Simulation summary

| Crystal | Symmetry | Method | Formation energy from the elements [eV/atom] |
|---|---|---|---|
| C32H26P2O4 | No. 2 | PBEsol+D3(BJ) | -0.07 |